DFT results

Q: What does DD-PBE0 on HSE06 geometries give for Ca on Hf's site next to F on O's site in monoclinic HfO2 (space group P21/c) (charge 0, spin 1/2, on the O site with 3 Hf at a mean 2.08 Å, about C1 symmetry, nucleus: Hf with 7 O at 2.04 to 2.26 Å, 4.01 Å from the atom with the most spin) (remark: this charge is never the stable one)?
A: The Voronoi spin population of the atom is 0.006 electrons.